Computed values

With r²SCAN+rVV10//rev-vdW-DF2, we obtain for adsorbed CH3CHCH2 on the Si termination of C49-TiSi2(021) (indexed with a < c < b) (remark: the same calculation in rev-vdW-DF2 missed its lab check) an adsorption energy (negative if bound) of -1.32 eV and a formation energy (against CH4(g) and H2(g)) of 1.84 eV.
With r²SCAN+rVV10, we obtain for a short-circuited NiAl/BaTiO3/NiAl (001) heterostructure with Ni-terminated NiAl and with BaTiO3 in the tetragonal P4mm phase (17 cation planes thick, ending in TiO2, CsCl-type NiAl strained to fit the film, abrupt single-domain model, planes counted from the interface that the polarization points away from) (remark: not checked against measurements) a density of states at the Fermi level in cation plane 13 of 0.29 per eV per cation, a density of states at the Fermi level in cation plane 14 of 0.0044 per eV per cation, a density of states at the Fermi level in cation plane 15 of 0.38 per eV per cation, a density of states at the Fermi level in cation plane 16 of 0.0082 per eV per cation and a density of states at the Fermi level in cation plane 17 of 0.39 per eV per cation.
With PBEsol + Boltzmann transport with a constant relaxation time, we obtain for LiAg (I41/amd) (r2SCAN structure) (remark: the same calculation in r2SCAN missed its lab check on Hall coefficients for a constant mean free path; the lattice has imaginary phonons at 295 K in one or more functionals; the mean Hall coefficient's sign depends on the scattering that is assumed) an ordinary weak-field Hall coefficient at 295 K (negative if electron-like) (field along a) of 0.190 ×10⁻¹⁰ m³/C, an ordinary weak-field Hall coefficient at 295 K (negative if electron-like) (field along c) of 0.211 ×10⁻¹⁰ m³/C and an ordinary weak-field Hall coefficient at 295 K (negative if electron-like) (averaged over directions) of 0.197 ×10⁻¹⁰ m³/C.
Calculations on perovskite SrHfO3 ((001) film at +3% biaxial strain, space group Pnma, pseudocubic axes a ≤ b) with DFT (PBEsol) (remark: not checked against measurements) yield a lattice constant a of 4.194 Å, a lattice constant b of 4.194 Å, a lattice constant c of 4.002 Å, a volume per formula unit of 70.38 Å³ and a mean bond angle at the anions that join octahedra of 157.9 degrees.
With PBEsol on rescaled r²SCAN geometries, we obtain for the V_Al–C complex in CuAl2 (copper dialuminide) (I4/mcm) (C next to 4 Al) (remark: not checked against measurements) a binding energy of interstitial C to the vacancy (positive if they attract, without zero-point energy) of 0.24 eV and a binding energy of interstitial C to the vacancy (positive if they attract, with zero-point energy from r2SCAN) of 0.24 eV.
Calculations on the reaction Mo(CO)5* + H2 → Mo(CO)4(H2)* + CO on hydroxylated monoclinic ZrO2(-111), with 4.5 bridging OH per nm², carrying the product of Mo(CO)6 → Mo(CO)5* + CO (1.33 nm² cell) with rev-vdW-DF2//r²SCAN+rVV10 (remark: not checked against measurements) yield a reaction energy (from the separated reactants to the adsorbed products) of 0.94 eV, a reaction energy (from the separated reactants to the separated products) of 1.10 eV and a desorption energy of the gaseous product of 0.16 eV.
With r2SCAN meta-GGA, we obtain for a single water molecule incorporated molecularly or as two hydroxyl groups in amorphous indium gallium zinc oxide (In:Ga:Zn = 3:1:1) (at a site beside a void where it rests at charge 0 as two hydroxyls, with O bonded to In at 2.18 Å, In at 2.25 Å, In at 2.27 Å, and O bonded to In at 2.20 Å, In at 2.21 Å, Fermi level at the conduction band minimum, against water vapour) (remark: a learned potential made the glass; not checked against measurements, and a related check on crystals missed; without dispersion; one site in one model) a formation energy (charge 0) of -1.56 eV.
Calculations on an isolated system of one neutral carbon atom and one neutral zinc atom (lowest electronic state found, relative to the separate atoms) with scalar-relativistic Hartree-Fock (remark: not checked against measurements) yield an interaction energy (0.4 Å apart) of 736.8 eV, an interaction energy (0.45 Å apart) of 530.5 eV, an interaction energy (0.5 Å apart) of 378.0 eV, an interaction energy (0.6 Å apart) of 201.2 eV, an interaction energy (0.7 Å apart) of 115.3 eV and an interaction energy (0.8 Å apart) of 70.34 eV.
With harmonic transition-state theory on r²SCAN+rVV10//rev-vdW-DF2, we obtain for the reaction RhF2* → RhF* + F* on Al/Rh-terminated RhAl(110) (remark: the same calculation in rev-vdW-DF2 missed its lab check on barriers; further bonds break past the saddle) a log10 of the forward rate constant in s⁻¹ (200 °C) of 7.0, a log10 of the forward rate constant in s⁻¹ (300 °C) of 8.2, a log10 of the forward rate constant in s⁻¹ (400 °C) of 8.9 and a log10 of the backward rate constant in s⁻¹ (300 °C, per site at unit coverages) of 8.6.
With r²SCAN+rVV10, we obtain for the reaction Mo(C6H6)2 → C12H11Mo* + H* (by C-H scission, on the surface's metal atoms) at a full inhibitor layer of bis(dimethylamino)dimethylsilane (bound by SiMe2(NMe2)2 → SiC4H12N* + C2H6N*; 1.1 per nm²) on clean TiN(100) (1.78 nm² cell) (remark: not checked against measurements; from a constrained structure, not a true saddle; its electronic state is in doubt) an activation barrier (from the adsorbed state) of 1.95 eV.
With ωB97M-V//ωB97X-D3(BJ), we obtain for the gas-phase ion-pair formation e⁻ + Si(iBu)Cl3 → SiCl3⁻ + iBu⁺ (rearranged) + e⁻ (remark: not checked against measurements) a thermochemical threshold energy at 0 K of 7.29 eV.
Calculations on Na_i in cubic calcium difluoride with DD-RSH-CAM (remark: a lower state may be missing; the carriers may be the host's own; the host's gap may be too wide; this method missed its lab check) yield a transition level above valence band (+1/0) of 11.99 eV and a transition level below conduction band (+1/0) of 1.35 eV.
Calculations on a C atom (in C3H9Si; bonded to 3 H and Si; C-Si 1.85 Å; one of 2 alike) of the adsorbed product of the step SiMe3Cl → SiMe3* + Cl* on bare α-Al2O3(0001) (coverage 0.73 per nm²) with r²SCAN+rVV10 (remark: the product may have lower forms) yield a bond length C-H of 1.09 Å and a height above the adsorbate-free surface's top heavy atom of 2.5 Å.
With ωB97M-V//ωB97X-D3(BJ) (ωB97X-V for some structures), we obtain for the product complex of the gas-phase ligand exchange WCl5 + AlH3 → WHCl4 + AlH2Cl (doublet) (remark: not checked against measurements; strong spin-orbit coupling is left out) an enthalpy at 298 K relative to the separated reactants of -238.1 kJ/mol.
Calculations on HCl-mediated Si–N bond cleavage in the Si(NH2)2(OH)-NHSiH3 cluster model of SiN_x in water (3 further explicit waters, etchant at 1 mol/L, its parts already together, an alternative to the lowest path found, associative path) with LC-ωPBE-D3(BJ)/SMD//B3LYP-D4 (remark: this method missed its lab check; ωB97M-V's Si-N barriers are far below those from measured etch rates) yield a Gibbs energy barrier at 25 °C (largest rise from the reactants or any minimum reached first) of 101.4 kJ/mol.
Calculations on the deprotonation of aqueous [In(NH3)(H2O)5]³⁺ to give [In(NH3)(OH)(H2O)4]²⁺ and H⁺ with ωB97M-V/SMD//B3LYP-D4 with 12 explicit outer waters plus a DLPNO-CCSD(T) correction found without them (remark: the same calculation in ωB97M-V/SMD missed its lab check; the method's mean absolute error on like measurements is 1.9 log units) yield a pKa at 25 °C of 2.8.
With rev-vdW-DF2, we obtain for SiI2OC(CH3)(CHC(CH3)(O)) adsorbed on Co/Si-terminated CoSi(100) (remark: this method missed its lab check; an adsorbate has partly split; some starts fell apart, so it may be short-lived) a formation energy (against CH4(g), H2O(g), SiH4(g), HI(g) and H2(g)) of 0.10 eV.
Calculations on the gas-phase ion-pair formation e⁻ + MgEtCl → MgEt⁺ + Cl⁻ + e⁻ with r²SCAN-D4//ωB97X-D3(BJ) (remark: not checked against measurements) yield a thermochemical threshold energy at 0 K of 7.77 eV.
With LAK on r²SCAN geometries, we obtain for arsenic-doped 4H-SiC (P6_3mc) containing 1.3×10²¹ cm⁻³ of substitutional As_C (2.78% of that sublattice) (periodic array of neutral dopants, site beside 4 Si (hexagonal), at the undoped r2SCAN lattice, site symmetry 3m, no spin-orbit coupling) (remark: not checked against measurements; another form is close in energy, and other methods may prefer it) a shift of the valence band edge on doping (aligned at the host's cores) of 0.103 eV, a spectral weight kept by the valence band edge of 84 %, a share of the valence band edge on As of 10 %, a shift of the conduction band edge on doping (aligned at the host's cores) of -0.182 eV, a spectral weight kept by the conduction band edge of 95 % and a share of the conduction band edge on As of 2.7 %.
Calculations on the gas-phase dissociative electron attachment e⁻ + SiMe3(iBu) → SiMe3 + iBu⁻ with PBE0-D3(BJ)//ωB97X-D3(BJ) (remark: not checked against measurements) yield a thermochemical threshold energy at 0 K of 3.67 eV.
With ωB97M-V//PBE0-D3(BJ), we obtain for the gas-phase reaction ZnCl(acac) → ZnCl + acac (acac: acetylacetonato) (remark: not checked against measurements) a bond dissociation enthalpy at 298 K of 401.9 kJ/mol, a Gibbs energy of reaction at 298 K and 1 bar of 346 kJ/mol, a Gibbs energy of reaction at 500 K and 1 bar of 306 kJ/mol and a Gibbs energy of reaction at 700 K and 1 bar of 267 kJ/mol.
With B2GP-PLYP-D3(BJ)//ωB97X-D3(BJ), we obtain for the gas-phase dissociative ionization e⁻ + Al(O2CH)3 → Al(O2CH)2⁺ + O2CH + 2 e⁻ (remark: not checked against measurements) a thermochemical threshold energy at 0 K of 12.19 eV.
With harmonic transition-state theory on RPBE//rev-vdW-DF2, we obtain for Ti(CH3)Cl3* + AlI3* -> Ti(CH3)Cl2* + AlClI3* on γ-TiAl(110) with Al termination (remark: a bond is so stretched that an adsorbate may be little more than its pieces; may include the slab's own magnetism; the program warned about an electronic state; the path may rise further; only an estimate, as no saddle converged; a reactant or product has no intact minimum; further bonds break past the saddle) a log10 of the backward rate constant in s⁻¹ (300 °C, per site at unit coverages) of 10.7.
Calculations on P-doped Si3Ge (P-4m2) with 12.5% of the Ge sites substituted (1.5×10²¹ cm⁻³) (ordered alloy, periodic array of neutral dopants, at the undoped r2SCAN lattice, no spin-orbit coupling) with LAK on r²SCAN geometries (remark: not checked against measurements) yield a number of free electrons per dopant of 1.